B3LYP-D4/C-PCM predicts that the intermediate in the aqueous oxidation of the Si-Si bond of SiH(SiH3)F-SiH3 (a cluster model of silicon) by H2O2 with NH3 (3 further explicit waters, etchant at 1 mol/L, its parts already together, multistep oxidation; at this point: adduct) has a Si(central)–Si(leaving) bond length of 2.357 Å, a Si–O bond distance (new bond) of 1.887 Å and an angle between the newly formed bond and the leaving-group bond of 92 deg. B3LYP-D4/C-PCM gives the intermediate in the aqueous oxidation of the Si-Si bond of SiF-Si at a corner of a ten-atom cage cut from silicon and capped with H, as on a (111) face (a cluster model of silicon) by peracetic acid with HF (3 further explicit waters, etchant at 1 mol/L, its parts already together, multistep oxidation; at this point: adduct) a Si(central)–Si(leaving) bond length of 2.354 Å, a Si–O bond distance (new bond) of 1.995 Å and an angle between the newly formed bond and the leaving-group bond of 91 deg. B3LYP-D4/C-PCM gives the intermediate in the aqueous oxidation of the Si-Si bond of Si(OH)F-Si on an edge of a ten-atom cage cut from silicon and capped with H, as on a (100) face (a cluster model of silicon) by H2SO5 (3 further explicit waters, etchant at 1 mol/L, its parts already together, multistep oxidation; at this point: adduct) a Si(central)–Si(leaving) bond length of 2.377 Å. B3LYP-D4/C-PCM predicts that intermediate 1 in the cleavage of the Si-Si bond of Si(SiH3)(OH)2-SiH3, a cluster model of silicon, by F⁻ in water (no further explicit waters, etchant at 1 mol/L, associative path; at this point: adduct) has a Si(central)–Si(leaving) bond length of 2.378 Å, a Si–F bond distance (new bond) of 1.794 Å and an angle between the newly formed bond and the leaving-group bond of 86 deg. B3LYP-D4/C-PCM predicts that the first transition state in the aqueous cleavage of the Si-Si bond of SiH-Si at a corner of a ten-atom cage cut from silicon and capped with H, as on a (111) face (a cluster model of silicon) by HF2⁻ with NH4⁺ (3 further explicit waters, etchant at 1 mol/L, its parts already together, associative path; at this point: Si-F forms and 2 H transfers) has a Si(central)–Si(leaving) bond length of 2.447 Å, a magnitude of the imaginary wavenumber of 98 cm^-1, a d(Si–F) of the forming bond of 2.057 Å and an angle θ between the incipient bond and the bond to the leaving group (LG) of 175 deg. B3LYP-D4/C-PCM gives the solute SiF3-Si(SiH3)(GeH3)2 in liquid H2O (before any attack on the bond shown by the dash) a Si(central)–Si(leaving) bond length of 2.312 Å. B3LYP-D4/C-PCM gives the first transition state in the aqueous cleavage of the Si-Si bond of SiH(OH)-SiH2 in the ring SiH(OH)(SiH2)4 (a cluster model of amorphous silicon) by OH⁻ (3 further explicit waters, etchant at 1 mol/L, associative path; at this point: Si-O forms and H transfer) a Si(central)–Si(leaving) bond length of 2.355 Å, a magnitude of the imaginary wavenumber of 730 cm^-1, a d(Si–O) of the forming bond of 2.740 Å and an angle θ between the incipient bond and the bond to the leaving group (LG) of 73 deg. B3LYP-D4/C-PCM predicts that the second transition state in the aqueous cleavage of the Si-Si bond of Si(OH)F-Si on an edge of a ten-atom cage cut from silicon and capped with H, as on a (100) face (a cluster model of silicon) by OH⁻ with N(CH3)4⁺ (3 further explicit waters, etchant at 1 mol/L, its parts already together, associative path; at this point: Si-Si breaks) has a Si(central)–Si(leaving) bond length of 3.026 Å and a magnitude of the imaginary wavenumber of 61 cm^-1.